First-principles data

Q: What does RPBE on rescaled r²SCAN geometries give for the V_Al–P complex in Al3Ni2 (P-3m1) (most stable Al vacancy site, P with 5 Ni and 6 Al neighbors) (remark: not checked against measurements; includes the vacancy's move to another kind of site)?
A: The binding energy of interstitial P to the vacancy (positive if they attract, without zero-point energy) is 3.15 eV and the binding energy of interstitial P to the vacancy (positive if they attract, with zero-point energy from r2SCAN) is 3.15 eV.

Task: estimate the DFT (r2SCAN) result for a Ta atom occupying an Al lattice site in zinc-blende aluminum arsenide (defect charge of +2).
Answer: distance from Ta to As (the 4 nearest As) 2.48 Å and stretching force constant between Ta and As (the 4 nearest As) 10.1 eV/Å²

Q: What does rev-vdW-DF2 give for the reaction Ir(EtCp)(cod)* → Ir(cyclo[C(CHCH3)CHCHCHCH])(cod)* + H* on Ir(211) precovered with 7.7 NH per nm² (1.82 nm² cell, cod: 1,5-cyclooctadiene)?
A: The C-H distance in the transition state (breaking bond) is 2.00 Å, the magnitude of the transition state's imaginary frequency (rigid slab) is 429 cm-1, the net Bader charge on the adsorbate in the transition state is -0.06 e and the zero-point correction to the forward barrier is -0.21 eV.

Q: What does RPBE//rev-vdW-DF2 give for the reaction RhO(EtCp)* → Rh(EtCp)* + O* on Rh(100) (remark: this method puts whole depositions too far uphill; a bond is so stretched that an adsorbate may be little more than its pieces)?
A: The reaction energy (each species adsorbed separately) is -0.73 eV.